DFT (PBEsol) predicts that V_W-mediated Mn_W diffusion in W (tungsten) in Im-3m (path: the lowest for long-range travel) (remark: this method missed its lab check) has a lowest eigenvalue of the saddle-point elastic dipole tensor relative to the orientation-averaged ground state (positive for lattice expansion) of -6.8 eV, a ΔP2 (ΔP1 ≤ ΔP2 ≤ ΔP3), principal values of the saddle-point elastic dipole minus the orientation-averaged ground-state dipole, positive = expansive of 2.0 eV and a highest principal value of the activation elastic dipole tensor (saddle point minus orientation-averaged ground state, positive for expansion) of 2.7 eV. r2SCAN meta-GGA gives Au migration by the interstitial mechanism in MgO in Fm-3m (path: the lowest for long-range travel, charge -1) (remark: a rival form or path lies close; not checked against measurements) a lowest eigenvalue of the saddle-point elastic dipole tensor relative to the orientation-averaged ground state (positive for lattice expansion) of -16.8 eV, a ΔP2 (ΔP1 ≤ ΔP2 ≤ ΔP3), principal values of the saddle-point elastic dipole minus the orientation-averaged ground-state dipole, positive = expansive of 5.9 eV and a highest principal value of the activation elastic dipole tensor (saddle point minus orientation-averaged ground state, positive for expansion) of 14.8 eV. r2SCAN meta-GGA gives Ar migration by the interstitial mechanism in α-quartz GeO2 in P3121 (path: the lowest for long-range travel along one line, charge 0) (remark: not checked against measurements) a lowest eigenvalue of the saddle-point elastic dipole tensor relative to the orientation-averaged ground state (positive for lattice expansion) of -6.7 eV, a ΔP2 (ΔP1 ≤ ΔP2 ≤ ΔP3), principal values of the saddle-point elastic dipole minus the orientation-averaged ground-state dipole, positive = expansive of 1.7 eV and a highest principal value of the activation elastic dipole tensor (saddle point minus orientation-averaged ground state, positive for expansion) of 6.3 eV. r2SCAN meta-GGA predicts that S migration by the interstitial mechanism in zinc-blende InP in F-43m (path: the lowest for long-range travel, charge 0) (remark: this method missed its lab check) has a lowest eigenvalue of the saddle-point elastic dipole tensor relative to the orientation-averaged ground state (positive for lattice expansion) of -3.4 eV, a ΔP2 (ΔP1 ≤ ΔP2 ≤ ΔP3), principal values of the saddle-point elastic dipole minus the orientation-averaged ground-state dipole, positive = expansive of 3.0 eV and a highest principal value of the activation elastic dipole tensor (saddle point minus orientation-averaged ground state, positive for expansion) of 3.7 eV.